First-principles data

| Compound | Symmetry | Case | Method | Remark | Result |
|---|---|---|---|---|---|
| Mn2Ge | P63/mmc | spins alternating (11-20) planes | hybrid DFT (HSE06) | - | density of states within about 0.4 eV of the Fermi energy 0.303 states/eV per atom; maximum local spin moment 3.832 μ_B |
| In8IrLa2 | P4/mmm, tetragonal | uniaxial strain ε = -2% along [110] | DFT (r2SCAN) | - | density of states within about 0.4 eV of the Fermi energy 0.375 states/eV per atom; strain energy per atom 3.228 meV/atom; σ (uniaxial, tension positive) -1.987 GPa |
| HIrS2 | Pmn2_1, orthorhombic | - | DFT-LDA | doubtful: it includes the strain energy of another functional's geometry | heat of formation -0.43 eV/atom |
| VRh3 | Pm-3m | - | DFT (PBEsol) | - | compression modulus 288 GPa |
| As4Ca3Cu2Mg2 | P-3m1, trigonal | - | hybrid DFT (HSE06) | - | optical absorption threshold at 10 per micron 2.505 eV; power reflection coefficient at 589 nm 32.09 %; index of refraction n for 589 nm light 3.596; optical constant k at λ = 589 nm 0.241; index of refraction n for 193 nm light 1.623; optical constant k at λ = 193 nm 2.303 |
| Cd4Li3Mg | P-4m2, tetragonal | - | DFT (r2SCAN) | - | mean atomic volume 18.9 Å³ per atom |
| BaF5Pd | Immm, orthorhombic | -0.5% biaxial strain parallel to (001) | DFT (PBEsol) | - | density of states within about 0.2 eV of the Fermi energy 0.085 states/eV per atom; strain energy per atom 0.553 meV/atom; mean in-plane normal stress in the tension-positive convention -0.860 GPa |
| CoMnS4V | Cm, monoclinic | up-up-down spin configuration | MS-PBEl | doubtful: it includes the strain energy of another functional's geometry | relative total energy (ferromagnetic start = 0) 20.72 meV per Mn atom |
| Br4Cs2F2Ti | C2/m, monoclinic | - | DFT (r2SCAN) | - | unit-cell edge length a 12.74 Å; b-axis lattice constant 7.580 Å; lattice parameter c 7.563 Å; theoretical density 3.781 g/cm3; average nearest-neighbor distance 2.442 Å; cell angle beta (conventional cell) 126.1 degrees |
| GeMgS3 | C2/c, monoclinic | - | TASK | - | direction-averaged hole mass m_h (harmonic mean) 1.179 m_0 |
| CsSbSn | P6_3mc, hexagonal | - | vdW-DF-C09 | - | compression modulus 25 GPa |
| CoGaU | P-62m, hexagonal | ε_biax = +2.4% in the (0001) plane, all other strains zero | DFT (PBEsol) | - | density of states within about 0.2 eV of the Fermi energy 1.521 states/eV per atom; spin polarisation in the vicinity of the Fermi level 53.02 %; maximum local spin moment 1.196 μ_B; strain energy per atom 16.29 meV/atom; mean in-plane normal stress in the tension-positive convention 6.328 GPa |
| Br6Cs2KV | Fm-3m, cubic | FM spin arrangement | sX-LDA | - | total magnetic moment per atom 0.20 μB/atom |
| Nb2PtSi2 | Immm | - | PET-OMat-S (machine-learned potential) | without LO-TO splitting | highest phonon wavenumber at q = 0 (without LO–TO splitting) 500 cm^-1 |
| InNb2O6 | C2/m, monoclinic | at a pressure of 16 GPa | DFT (PBEsol) | - | density of states within about 0.2 eV of the Fermi energy 0.570 states/eV per atom |
| Sr2ZnO3 | P-3m1 | on the lattice of Ca2ZnO3 | DD-r2SCANH | - | calculated E_gap 5.68 eV |